First-principles data

Q: What does r²SCAN give for an In atom (bonded to 5 O; 3.91 Å from the defect) at an O vacancy holding one H (charge +1; as H on metal; the missing O was bonded to 1 In and 2 Ga; nearest metals Ga at 2.1 Å, Ga at 2.5 Å, In at 3.1 Å, Ga at 3.2 Å and Ga at 3.6 Å) in amorphous InGaO_x (In/Ga = 2/1) (remark: such values missed their lab check, which had only other elements; a learned potential made the glass)?
A: The quadrupole coupling C_Q of ¹¹⁵In is 213 MHz and the field-gradient asymmetry η is 0.77.

Q: What does PBE0-D3(BJ) give for the gas-phase reaction SiBr(CH3)3 → Si(CH3)3 + Br (remark: not checked against measurements)?
A: The reaction enthalpy at 298 K is 411.5 kJ/mol and the reaction entropy at 298 K and 1 bar is 138 J/(mol K).

Task: estimate the GGA-PBEsol result for the band of the Si-O stretch of O bonded to Si and two Zr (mixed with the skeletal bend at Si bonded to three C and O; one mode per cell) at the reacting site after the step O-H* + SiMe3(NMe2) → O-SiMe3* + HNMe2 on hydroxylated m-ZrO2(-111) (4.5 μ-OH per nm²) (1.3 nm² surface cell) (remark: not checked against measurements; the product may have lower forms).
Answer: infrared intensity (per cell, field normal to the surface) 200 km/mol

Q: What does scalar-relativistic r²SCAN give for a two-atom system of uncharged Mn and Re in free space (lowest electronic state found, unrestricted calculation)?
A: The expectation value of S² (0.3 Å apart) is 6.02, the expectation value of S² (0.35 Å apart) is 6.01, the expectation value of S² (0.4 Å apart) is 0.00, the expectation value of S² (0.45 Å apart) is 2.01, the expectation value of S² (0.5 Å apart) is 6.01 and the expectation value of S² (0.6 Å apart) is 6.01.

Task: estimate the LAK ΔSCF on r²SCAN geometries result for an O atom (neighbours Ga at 1.84 Å (which has 4 O), Ga at 1.90 Å (5 O), Ga at 1.91 Å (3 O); 2.96 Å from the defect) at an O vacancy (charge 0; the missing O was bonded to 1 In and 2 Ga; nearest metals Ga at 1.3 Å, Ga at 1.7 Å, In at 2.5 Å, Ga at 3.1 Å and Ga at 3.4 Å) in a-In–Ga–Zn–O with cation ratio In:Ga:Zn = 1:4:1 (remark: not checked against measurements; a learned potential made the glass).
Answer: core-level O 1s binding-energy shift (relative to its element's mean in the defect-free film) 0.27 eV

Q: What does RPBE//rev-vdW-DF2 give for the elementary step cyclo[CCHCHCHCHCH]* + O* -> cyclo[CCCHCHCHCH]* + OH* on the Rh(211) surface?
A: The activation barrier from the separately adsorbed reactants is 1.26 eV.

Q: What does HSE06 (partly with r²SCAN force constants) + T-matrix and Boltzmann transport give for Ba_Mg in MgO (Fm-3m) (with 1 × 10²⁰ cm⁻³ of charge-neutral defects) (remark: the same calculation in r2SCAN missed its lab check)?
A: The mean phonon-defect scattering rate from the mass change alone (2 THz) is 3.6 ns⁻¹, the mean phonon-defect scattering rate from the mass change alone (3 THz) is 63 ns⁻¹, the mean phonon-defect scattering rate from the mass change alone (4 THz) is 450 ns⁻¹, the mean phonon-defect scattering rate from the mass change alone (6 THz) is 59 ns⁻¹, the mean phonon-defect scattering rate from the mass change alone (8 THz) is 28 ns⁻¹ and the mean phonon-defect scattering rate from the mass change alone (12 THz) is 21 ns⁻¹.

Task: estimate the optB88-vdW//rev-vdW-DF2 result for the reaction 5 NiAl(s) + Ni(PF3)4(g) → 4 AlF3(s) + 3 Ni2P(s) + AlP(s) (remark: this method missed its lab check, putting depositions too far uphill).
Answer: electronic reaction energy -20.08 eV, reaction free energy with each gas at 1 bar (200 °C) -18.40 eV, reaction free energy with each gas at 1 bar (300 °C) -18.05 eV and reaction free energy with each gas at 1 bar (400 °C) -17.71 eV

Task: estimate the TASK on r²SCAN geometries result for InP (F-43m) with Si on 1.56% of the In sites (3.1×10²⁰ cm⁻³) (periodic array of neutral dopants, at the undoped r2SCAN+rVV10 lattice, no spin-orbit coupling) (remark: the same calculation in HSE06 missed its lab check).
Answer: rise of the absorption edge (undoped host with as many electrons in rigid bands) 0.712 eV, optical effective mass (undoped host with as many electrons in rigid bands) 0.267 m_e and unscreened plasma energy (undoped host with as many electrons in rigid bands) 1.26 eV

Task: estimate the r²SCAN+rVV10//rev-vdW-DF2 result for the reaction HI* + Br* → HBr* + I* on Mo(110) precovered with 6.2 Br per nm² (1.12 nm² cell) (remark: the same calculation in rev-vdW-DF2 missed its lab check on clean surfaces' barriers; the layer rearranges into a higher form than its reference, and a lower one may exist; the path may rise further; only an estimate, as no saddle converged).
Answer: activation barrier from the separately adsorbed reactants 0.98 eV and reverse activation barrier from the separately adsorbed products 0.97 eV

Task: estimate the transition-state theory with Eckart tunneling on PBE0-D3(BJ)//ωB97X-D3(BJ) result for the gas-phase formation of Ir(CH3O)(CO)3 and CH3CHCH2 from Ir(CH2CHCH2)(CO)3 and CH3OH by protonolysis (remark: the same calculation in ωB97M-V missed its lab check on rates).
Answer: log10 of the rate constant in cm³ molecule⁻¹ s⁻¹ (100 °C, high-pressure limit) -24.2, log10 of the rate constant in cm³ molecule⁻¹ s⁻¹ (200 °C, high-pressure limit) -22.2, log10 of the rate constant in cm³ molecule⁻¹ s⁻¹ (300 °C, high-pressure limit) -20.9 and log10 of the rate constant in cm³ molecule⁻¹ s⁻¹ (400 °C, high-pressure limit) -19.9

Q: What does PBE0-D3(BJ) on r²SCAN+rVV10 geometries give for the reaction Si-O + NH3 → Si-NH2 + H-O of one molecule with one Si-O bond in borophosphosilicate glass (BPSG) with 3 B and 2 P atoms per 14 Si atoms (Si28B6P4O75 cell) (cleavage of one 1.66 Å bond chosen for a low-lying transition state, between an attacked Si bonded to 4 O and a leaving O bonded to 1 P and 1 Si with a bond angle of 123°) (remark: not checked against measurements; the glass is a bond-switching model; other bonds change too; includes a lasting rearrangement of the glass)?
A: The energy of the molecule beside the bond before it reacts (relative to the free gas and the empty glass) is -0.62 eV.